DFT results

| Compound | Symmetry | Method | Formation energy from the elements [eV atom⁻¹] |
|---|---|---|---|
| Al₃CuPtRu | #38 | PET-MAD-S 1.6 (machine-learned potential) | -0.59 |
| Al₃RhMg₂ | #166 | hybrid DFT (HSE06) | -0.51 |
| HgIrCu₂ | #123 | PET-OMAD-S (machine-learned potential) | 0.17 |
| AlB₃SbAs₃ | #8 | DFT (r2SCAN) | 0.09 |